DFT results

* diamond-cubic Ge (Fd-3m, no. 227), single vacancy next to H in an interstitial position (Va_Ge–H_i), at the measured lattice, charge -2, spin 1/2, about Cs symmetry, nucleus: Ge with 4 Ge at 2.45 to 2.46 Å, 4.27 Å from the atom with the most spin, mean of 2 alike: HSE (remark: probably depends on the cell's size; sensitive to the k-mesh) net spin on the atom (in its Voronoi cell) 0.019 electrons, net s spin on the atom (in its PAW sphere) 0.001 electrons, net p spin on the atom (in its PAW sphere) 0.011 electrons
* diamond cubic Si, Au at a substitutional site next to Sn at a substitutional site (Au_Si–Sn_Si), charge +1, spin 1, about C3v symmetry, nucleus: Si with 4 Si at 2.35 to 2.36 Å, 5.94 Å from the atom with the most spin, mean of 6 alike: PBEsol on HSE06 geometries (remark: the ground state is unsure) net spin on the atom (in its Voronoi cell) 0.030 electrons
* o-HfO2 (Pca2_1, no. 29), Al atom occupying a Hf lattice site next to a Ta atom occupying a Hf lattice site (Al_Hf–Ta_Hf), charge -1, spin 1/2, about C1 symmetry, nucleus: Hf with 7 O at 2.03 to 2.29 Å, 3.46 Å from the atom with the most spin: PBEsol on HSE06 geometries (remark: the electron may be partly the host's own) net spin on the atom (in its Voronoi cell) 0.004 electrons
* monoclinic ZrO2 (P21/c), Cl on O's site next to La on Zr's site, charge +1, spin 1/2, on the O site with 3 Zr at a mean 2.09 Å, about C1 symmetry, nucleus: La with 6 O at 2.25 to 2.46 Å and 1 Cl at 2.84 Å, part of the defect, 3.75 Å from the atom with the most spin: HSE (remark: this charge is never the stable one) net spin on the atom (in its Voronoi cell) 0.000 electrons
* cubic Y2O3, N atom occupying an O lattice site next to a Si atom occupying an Y lattice site (N_O–Si_Y), charge +3, spin 1/2, on the Y site with 6 O at a mean 2.28 Å, about C1 symmetry, nucleus: Si with 3 O at 1.64 to 1.66 Å and 1 N at 1.81 Å, part of the defect, 1.81 Å from the atom with the most spin: r2SCAN on HSE06 geometries net spin on the atom (in its Voronoi cell) -0.001 electrons
* ZrHfO4 (Pc, no. 7), Sc atom occupying a Hf lattice site next to a Ti atom occupying a Hf lattice site (Sc_Hf–Ti_Hf), polar orthorhombic phase, Hf and Zr in alternate (001) planes, charge 0, spin 1/2, about C1 symmetry, nucleus: O with 1 Ti at 1.86 Å, 1 Zr at 2.26 Å and 1 Hf at 2.41 Å, 2.4 Å from the atom with the most spin: r2SCAN on HSE06 geometries (remark: a lower, rearranged state exists) net spin on the atom (in its Voronoi cell) 0.190 electrons
* A-type La2O3, F atom occupying an O lattice site next to a N atom occupying an O lattice site (F_O–N_O), charge -1, spin 1/2, on the O site with 6 La at a mean 2.73 Å and the O site with 4 La at a mean 2.39 Å, about Cs symmetry, nucleus: La with 7 O at 2.31 to 2.77 Å, 3.96 Å from the atom with the most spin: HSE (remark: this charge is never the stable one; the defect's images may have set the spin's place) net spin on the atom (in its Voronoi cell) 0.006 electrons, net d spin on the atom (in its PAW sphere) 0.003 electrons, net f spin on the atom (in its PAW sphere) 0.002 electrons
* 4H-SiC (P63mc), P on C's site next to vanadium (V, which isn't a vacancy) on Si's site, 4H polytype, charge +1, spin 1/2, on the quasi-cubic site of C and the quasi-cubic site of Si, about Cs symmetry, nucleus: Si with 3 C at 1.86 to 1.87 Å and 1 P at 2.17 Å, 3.76 Å from the atom with the most spin, mean of 2 alike: HSE net spin on the atom (in its Voronoi cell) 0.005 electrons, net s spin on the atom (in its PAW sphere) 0.001 electrons, net p spin on the atom (in its PAW sphere) 0.003 electrons
* HfSiO4 (I4_1/amd, no. 141), Ni atom occupying a Hf lattice site (Ni_Hf), charge -2, spin 1, about C2v symmetry, nucleus: Ni with 6 O at 2.07 to 2.20 Å, part of the defect and with the most spin: r2SCAN on HSE06 geometries net spin on the atom (in its Voronoi cell) 1.760 electrons
* anatase TiO2 (I41/amd), Sc on Ti's site, charge 0, spin 1/2, about C2v symmetry, nucleus: Sc with 6 O at 2.03 to 2.24 Å, part of the defect, 2.24 Å from the atom with the most spin: DD-PBE0 on HSE06 geometries (remark: a lower, rearranged state exists) net spin on the atom (in its Voronoi cell) -0.004 electrons
* cassiterite (SnO2), Ta atom occupying a Sn lattice site next to a Zn atom occupying a Sn lattice site (Ta_Sn–Zn_Sn), charge +1, spin 1, about C1 symmetry, nucleus: Sn with 6 O at 2.01 to 2.15 Å, 2.15 Å from the atom with the most spin, mean of 2 alike: PBEsol on HSE06 geometries (remark: not a gapped ground state in this method) net spin on the atom (in its Voronoi cell) -0.006 electrons
* β-Si3N4, Hg atom occupying a Si lattice site (Hg_Si), charge -3, spin 1/2, about Cs symmetry, nucleus: Hg with 3 N at 2.21 to 2.42 Å, part of the defect and with the most spin: HSE (remark: this charge is never the stable one) net spin on the atom (in its Voronoi cell) 0.457 electrons, net s spin on the atom (in its PAW sphere) 0.262 electrons, net p spin on the atom (in its PAW sphere) 0.064 electrons, net d spin on the atom (in its PAW sphere) 0.002 electrons
* wurtzite ZnO, Re atom occupying a Zn lattice site (Re_Zn), charge +2, spin 3/2, about Cs symmetry, nucleus: Re with 5 O at 1.92 to 2.09 Å, part of the defect and with the most spin: r2SCAN on HSE06 geometries net spin on the atom (in its Voronoi cell) 2.139 electrons
* low quartz (SiO2), As atom occupying a Si lattice site next to a S atom occupying an O lattice site (As_Si–S_O), charge 0, spin 1/2, about C1 symmetry, nucleus: Si with 4 O at 1.61 to 1.62 Å, 3.96 Å from the atom with the most spin: HSE net spin on the atom (in its Voronoi cell) 0.003 electrons, net s spin on the atom (in its PAW sphere) 0.001 electrons, net p spin on the atom (in its PAW sphere) 0.002 electrons
* beta-Ga2O3 (C2/m), Be on Ga's site next to a vacancy of Ga, charge -1, spin 1/2, on the Ga site with 4 O at a mean 1.84 Å and the Ga site with 6 O at a mean 2.00 Å, about C1 symmetry, nucleus: Ga with 5 O at 1.87 to 1.99 Å, part of the defect, 3.3 Å from the atom with the most spin: r2SCAN on HSE06 geometries (remark: this charge is never the stable one; the ground state is unsure) net spin on the atom (in its Voronoi cell) -0.002 electrons
* wurtzite AlN (P6_3mc, no. 186), Si atom occupying an Al lattice site next to a Ti atom occupying an Al lattice site (Si_Al–Ti_Al), charge +1, spin 1/2, about C1 symmetry, nucleus: Al with 4 N at 1.88 to 1.90 Å, 3.02 Å from the atom with the most spin: DD-PBE0 on HSE06 geometries net spin on the atom (in its Voronoi cell) 0.004 electrons